According to harmonic transition-state theory on optB88-vdW//rev-vdW-DF2, the surface reaction WF6(a) → WF5(a) + F(a) on the Si termination of tetragonal WSi2(112) in the presence of 14.5 preadsorbed F atoms per nm² (supercell area of 1.24 nm²) (remark: the same calculation in rev-vdW-DF2 missed its lab check on clean surfaces' barriers; the surface itself rearranges; the layer rearranges into a lower form than its reference; the barrier may be too high, as the path starts above the reactants' lowest state; counts from the reactant's rearranged layer; the top may be too high, as its layer is in a higher form than the reactant's; may include a further rebuilding of the surface; no saddle, and the path may rise further; may be too fast, as any rise to the separated fragments isn't counted) has a log10 of the forward rate constant in s⁻¹ (200 °C) of -0.4, a log10 of the forward rate constant in s⁻¹ (300 °C) of 2.0 and a log10 of the forward rate constant in s⁻¹ (400 °C) of 3.7. At the HSE06-D3(BJ)//r²SCAN+rVV10 with a CCSD(T) cluster correction level, the reaction O-H* + GeCl4 + NH3 → O-GeCl3* + NH3·HCl (first ligand exchange) on α-cristobalite SiO2(101) with a single-silanol surface concentration of 4.9 × 10¹⁴ cm⁻² (cell area 1.63 nm²) (remark: r2SCAN+rVV10 missed its lab check on barriers) shows an activation barrier (from the adsorbed state) of 0.27 eV, a transition-state energy (relative to the separated reactants) of -0.91 eV and a reverse barrier (from the adsorbed products) of 0.81 eV. According to HSE06 on r²SCAN geometries, an O atom (bonded to 1 In and 2 Ga; 3.33 Å from the defect) at an O vacancy holding one H (charge -1; as H on metal; the missing O was bonded to 1 In, 1 Ga and 1 Zn; nearest metals Ga at 1.6 Å, Zn at 1.7 Å, In at 2.5 Å, Zn at 3.2 Å and Ga at 3.2 Å) in amorphous indium gallium zinc oxide with an atomic ratio of In:Ga:Zn = 1:2:1 (remark: such values missed their lab check; a learned potential made the glass; metals trap two of the electrons, and in HSE06 such forms are almost never as stable as charge +1) has a quadrupole coupling C_Q of ¹⁷O of 6.29 MHz. At the transition-state theory on r²SCAN+rVV10 level, an isolated Au adatom at the A step of stepped Ag(111) (square microfacet) (remark: this method missed its lab check on barriers) shows a rate per path of hopping on the terrace (25 °C) of 5.1e+10 s⁻¹. At the transition-state theory with Eckart tunneling on ωB97M-V//ωB97X-D3(BJ) level, the homogeneous gas-phase protolytic reaction between Ta(CH3O)5 and N2H4 producing Ta(NH2NH)(CH3O)4 and CH3OH (remark: this method missed its lab check on rates) shows a log10 of the rate constant in cm³ molecule⁻¹ s⁻¹ (100 °C, high-pressure limit) of -16.8, a log10 of the rate constant in cm³ molecule⁻¹ s⁻¹ (200 °C, high-pressure limit) of -16.4, a log10 of the rate constant in cm³ molecule⁻¹ s⁻¹ (300 °C, high-pressure limit) of -16.2 and a log10 of the rate constant in cm³ molecule⁻¹ s⁻¹ (400 °C, high-pressure limit) of -15.9. At the PW6B95-D3(BJ)//ωB97X-D3(BJ) level, the Cp2MoH2 + TiCl4 → Cp2Mo(H)Cl + TiHCl3 exchange in the gas phase (remark: not checked against measurements) shows a reaction enthalpy at 298 K of 107.9 kJ/mol. According to r²SCAN with semicore states, an O atom (bonded to 3 In at 2.00 to 2.12 Å) in non-crystalline In-Zn oxide of metal composition In:Zn = 5:1 (quenched structure 4, no defects) (remark: such values missed their lab check; a learned potential made the glass) has a quadrupole coupling C_Q of ¹⁷O of 4.25 MHz. At the r²SCAN on HSE06 geometries level, C on O's site next to Sr on Zr's site in monoclinic ZrO2 (P21/c) (charge -1, spin 1/2, on the O site with 3 Zr at a mean 2.09 Å, about C1 symmetry, nucleus: Zr with 6 O at 2.04 to 2.32 Å and 1 C at 2.27 Å, 2.27 Å from the atom with the most spin) (remark: the isotropic part is numerically unsure by about 3 MHz; the isotropic part lacks core polarization; in a test radical the isotropic part was over 25% off the all-electron value) shows an isotropic ⁹¹Zr hyperfine coupling a of 15.9 MHz. According to DFT (LDA), monoclinic (P21/c) ZrO2 with Ga on 12.5% of the cation sites and compensating vacancies on 3.12% of the O sites (clamped to the polar phase's (111) plane at 0% biaxial strain, in its own lowest orientation, one quasi-random Zr28Ga4O62 cell) (remark: not checked against measurements; the monoclinic phase is strongly distorted) has a calculated band gap (counting any defect levels) of 3.65 eV. According to HSE06 on r²SCAN geometries, an O atom (bonded to 2 Ga and 1 Zn; 3.81 Å from the defect) at interstitial H (charge +1; as a hydroxyl; nearest metals Ga at 2.6 Å, Ga at 2.6 Å, In at 2.7 Å, Zn at 2.8 Å and Ga at 2.8 Å) in amorphous indium gallium zinc oxide with an atomic ratio of In:Ga:Zn = 2:3:1 (remark: such values missed their lab check; a learned potential made the glass; includes a lasting rearrangement of the glass) has a quadrupole coupling C_Q of ¹⁷O of 4.85 MHz. At the LAK on r²SCAN geometries level, a Zn atom (bonded to 5 O; to 4 O without the defect; 2.98 Å from the defect) at an O vacancy with one H 3.7 Å away (charge +1; as H on metal; the missing O was bonded to 3 In and 1 Zn; the metals nearest to the vacant site are Zn at 1.6 Å, In at 2.1 Å, In at 2.6 Å, Zn at 3.0 Å and In at 3.0 Å) in amorphous indium gallium zinc oxide with an atomic ratio of In:Ga:Zn = 5:1:3 (remark: such values missed their lab check; a learned potential made the glass) shows a quadrupole coupling C_Q of ⁶⁷Zn of 16.9 MHz. At the CCSD(T)//ωB97X-D3(BJ) level, the appearance of Br⁺ from gaseous PtBr2(CO)2 under electron impact (co-products: PtBr(CO)2 + 2 e⁻) (remark: not checked against measurements) shows a thermochemical threshold energy at 0 K of 14.54 eV.